When Nb diffusion in bulk Ir is calculated with r2SCAN meta-GGA (remark: this method missed its lab check), the overall diffusion activation energy (migration plus any defect formation) is 4.36 eV.

When Mn on the Ni site at the (111) twin boundary in MnP-type NiSi (2.63 solute atoms per nm²) is calculated with DFT (PBEsol), the magnetic moment of the Mn impurity is 1.84 μ_B.

When the Si–Sn complex (Si_Hf–Sn_Hf) in monoclinic HfO2 (charge -1, spin 1/2, about C1 symmetry, nucleus: O with 1 Si at 1.67 Å and 2 Hf at 2.35 to 2.45 Å, 2.86 Å from the atom with the most spin) is calculated with DD-PBE0 on HSE06 geometries (remark: this charge is never the stable one), the isotropic hyperfine interaction with the oxygen-17 nucleus is -52.5 MHz, the anisotropic ¹⁷O hyperfine coupling constant b (A∥ = a + 2b) is -4.58 MHz, the ¹⁷O quadrupole coupling constant is -5.39 MHz and the N↑ − N↓ in the atom's Voronoi cell is 0.050 electrons.

When polar orthorhombic (Pca21) HfO2 with Si on 6.25% of the cation sites and Ti on 6.25% of the cation sites (stress-free, one quasi-random Hf28Si2Ti2O64 cell, uniform polarization reversal with oxygen crossing the cation planes, through Pbcm) is calculated with r2SCAN+rVV10 (remark: this method missed its lab check; the polar phase is strongly distorted; real films switch at far lower fields), the intrinsic coercive field from the maximum slope of the switching path, forward is 24.2 MV/cm and the intrinsic coercive field for backward switching, from the steepest slope of the energy path is 23.2 MV/cm.

When the Ge–vacancy complex (Ge_Al–V_N) in w-AlN (net spin 1 μB at charge -1 and 0 μB at charge -2, in a metastable form at charge -2) is calculated with HSE06 hybrid DFT (remark: one charge is never the lowest (negative U); such values missed their lab check), the PL FWHM (0 K, hole capture, initial charge -2) is 0.48 eV.

We ran DFT (PBEsol) on the band of the N-H stretch of weakly hydrogen-bonded NH bonded to three Ga (one mode per cell) at the reacting site after the step N-H* + HfCl4 → N-HfCl3* + HCl on GaN(10-10) with NH2 and H coadsorbed one per site on all first-layer Ga and N atoms respectively (1.0 nm² cell) (remark: the product may have lower forms) and found that its ⟨d⟩ of the stretching bonds is 1.038 Å.

When O3(ads) → O2(ads) + O(ads) on Rh(211) at an O precoverage of 7.5 nm⁻² (1.07 nm² cell) is calculated with r2SCAN+rVV10//rev-vdW-DF2 (remark: the same calculation in rev-vdW-DF2 missed its lab check on clean surfaces' barriers; an adsorbed state may be short-lived; the layer rearranges into a higher form than its reference, and a lower one may exist; no saddle, as the path falls straight to the products; the slab's lower magnetic state isn't used; the top lies below the separated reactants or products), the maximum energy along the proposed path relative to the separately adsorbed products is 1.85 eV.

We ran HSE06 on r2SCAN geometries on an In atom (bonded to 5 O at 2.07 to 2.24 Å) in amorphous form of In2O3 (defect-free, quenched sample 5) (remark: such values missed their lab check, which had only other elements; a learned potential made the glass) and found that its ¹¹⁵In C_Q is -235 MHz.

We ran PBEsol on r2SCAN+rVV10 geometries on a polar Pca2_1 Hf0.5Zr0.5O2(001) slab between the (110) faces of two molybdenum electrodes shorted together (8 cation planes thick, ordered alloy, bcc Mo strained to fit the film, abrupt single-domain model, polarization counted from cubic fluorite, with Mg in place of all the outermost cations and 1 O removed for each outermost cation at its top interface, polarized toward the top interface) (remark: not checked against measurements; the film became distorted at an interface) and found that its electron barrier shift ΔΦe at the upper interface (nonstoichiometric minus stoichiometric) is 0.83 eV.

When a neutral N atom on As's site in bare GaAs(111)B surface in its (2×2) phase (1.66 nm² cell) is calculated with r2SCAN+rVV10 (remark: this method missed its lab check), the segregation energy from the fifth atomic layer to an adatom's place (negative if favourable) is 0.54 eV, the segregation energy E(adatom-bearing top-layer site) − E(atomic layer 5) is 0.07 eV, the segregation energy from the fifth atomic layer to a threefold site in the top atomic layer (negative if favorable) is -0.24 eV and the segregation energy from the fifth to the third atomic layer (negative if favorable) is -0.47 eV.

When the band of the O-H stretch of hydrogen-bonded OH bonded to Si (one mode per cell) at the reacting site after the step O-SiMe3* + AlCl3 → O-AlCl2* + SiMe3Cl (earlier: SiMe3(NMe2) binds at O-H and loses NMe2 as HNMe2) on hydroxylated α-cristobalite SiO2(101) (single silanols, 4.9 OH/nm²) (1.6 nm² cell) is calculated with r2SCAN+rVV10 (remark: the product may have lower forms), the ⟨d⟩ of the stretching bonds is 0.971 Å, the axial component of the bond's Cartesian interatomic force constant is 44.5 eV/Å² and the dHB(H···Cl) is 2.25 Å.

We ran r2SCAN+rVV10 on rev-vdW-DF2 geometries on an ordered monolayer of the phosphonic acid C4H11O3P (R-PO(OH)2 → RPO3H* + ½ H2, R = butyl) on clean ZrN(100) (4.77 molecules per nm², 1 per cell) (remark: not checked against measurements) and found that its reaction energy per molecule relative to the uncoated surface and gas-phase molecules (negative = favorable) is -4.46 eV and its work function of the unfunctionalized surface is 2.28 eV.